amorphous InGaZnO4, O atom (of a hydroxyl; neighbours Ga at 2.00 Å (which has 5 O), In at 2.28 Å (5 O); H at 0.982 Å; 0.98 Å from the defect) at interstitial H (charge +1; as a hydroxyl; nearest metals Ga at 2.4 Å, In at 2.6 Å, Ga at 2.8 Å, Ga at 2.9 Å and Zn at 3.0 Å), 1 eV broadening, energy scale calibrated to ZnO's measured peak by r2SCAN with half a core hole (remark: not checked against measurements; a learned potential made the glass; includes a lasting rearrangement of the glass) -> peak cross-section of the O K-edge absorption (1st of 2 peaks) 0.71 Mb, peak cross-section of the O K-edge absorption (2nd of 2 peaks) 1.65 Mb